Computed values

Compound & Symmetry & System & Method & Remark & Result & experiment \\
\hline
NbW3Mo2(110) surface & Imma & 4.0 Å film & HSE06 hybrid DFT & - & calculated band-gap energy 0.00 eV & - \\
Ta2RuAl3(10-10) surface & P63/mmc & 13.3 Å film & optB88-vdW & - & N(E) within ~0.2 eV of EF 0.639 states/eV per atom & - \\
CoAgAl2(10-10) surface & P-3m1 & 9.8 Å film & HSE06 hybrid DFT & - & N(E) within ~0.2 eV of EF 0.229 states/eV per atom; near-EF spin polarization -14.10 %; largest local magnetic moment (spin contribution) 1.828 μ_B & - \\
Tl2MnSiSe4 & I-42m & (100) surface, 4.0 Å film & HSE06 hybrid DFT & not the ground state & average distance from each atom to its closest neighbor 2.581 Å; slab thickness between the outermost nuclei 2.448 Å; minimum atomic pair distance r_min 2.299 Å & - \\
Ba2MgF6 & - & slab model of the (100) surface, about 8 Å thick (on the ordered crystal's own axes), with H for the outermost F & HISS & - & conduction band minimum below the vacuum level 1.13 eV & - \\
Cs4Ag2PBi & Amm2 & - & SCAN+rVV10 & - & calculated largest spacing between adjacent energy levels near the Fermi level 1.198 eV; calculated energy separation between the highest filled and lowest empty states 1.198 eV & - \\
RhPtAl2 & Cmmm & neutral Al vacancy (V_Al), 32-atom cell, from the pure elements & PET-MAD-S 1.6 (machine-learned potential) & - & ΔEf 1.81 eV & - \\
Ga3Al2P4Sb & Imm2 & - & HSE06 hybrid DFT & - & calculated minimum direct band gap 1.522 eV & - \\
MgPd5Al4(110) surface & P4/mmm & 8.6 Å film & r2SCAN meta-GGA & - & surface energy 1.33 J m⁻² & - \\
Pd2Ag7(0001) surface & P-31m & 6.9 Å film & EAM (force field) & - & surface energy 0.84 J m⁻² & - \\
Mg2NiBr6 & C2/m & - & HSE03 & - & largest local magnetic moment (spin contribution) 1.643 μ_B & - \\
Rb2CdSbH & P21/m & (010) surface, 4.7 Å film & DFT (PBEsol) & - & surface energy 0.31 J m⁻² & - \\
monoclinic Cu2GeS3 & - & - & DFT-LDA & doubtful: it includes the strain energy of another functional's geometry & ΔEf -0.37 eV/atom & formation enthalpy = -213.7 kJ/mol (298 K, EMF) \\
AgInSeTe & R3m & Te-site Br (Br_Te), 1 in 7 & PET-OMat-S (machine-learned potential) & - & energy of substitution -0.71 eV & - \\
Ca6Mg5Al & C2/m & neutral Ca vacancy (V_Ca) (next to 2 Al, 6 Ca and 6 Mg), 24-atom cell & HSE06 hybrid DFT & - & N(E) within ~0.4 eV of EF 0.594 states/eV per atom & - \\
Mg3Ir2PtIn3(10-10) surface & P-62m & 6.6 Å film & TM & doubtful: it includes the strain energy of another functional's geometry & surface energy 1.55 J m⁻² & - \\
HgZnSeTe & P3m1 & (11-20) surface, 6.4 Å film & HSE06 hybrid DFT & - & conduction band minimum below the vacuum level 3.77 eV & - \\
scheelite-type BaWO4 & I41/a & W-site Pb (Pb_W), 25% Pb & r2SCAN meta-GGA & - & net magnetic moment of the simulation cell (spin only) 2 μ_B; largest local magnetic moment (spin contribution) 0.584 μ_B & - \\
CsRb4F5 & C2/m & neutral antisite Cs on the Rb sublattice (Cs_Rb) (site 2 of 2), 30-atom cell & r2SCAN meta-GGA & - & calculated largest spacing between adjacent energy levels near the Fermi level 6.306 eV; calculated energy separation between the highest filled and lowest empty states 6.306 eV & - \\
KICl2 & P63/mmc & (11-20) surface, 7.5 Å film & DFT (PBEsol) & - & conduction band minimum below the vacuum level 3.67 eV & - \\
RhTeBr & R3m & - & r2SCAN+rVV10 & - & C33 33.66 GPa; C44 9.06 GPa; Poisson's ratio (Hill) 0.283 & - \\
K4NaLiB2P4 & Cm & - & r2SCAN meta-GGA & - & Debye temperature from elastic wave velocities 277.3 K & - \\
Rh3Co7 & P-6m2 & Zn substituting for Co (site 3 of 4), 14.3% Zn & PBEsol+DMFT & - & maximum PM-phase persistent d-shell moment 0.934 μ_B; largest equal-time local magnetic moment of any d shell 1.681 μ_B & - \\
MnFe2Co3(110) surface & P4/mmm & 8.0 Å film & MEAM (force field) & - & surface energy 2.18 J m⁻² & - \\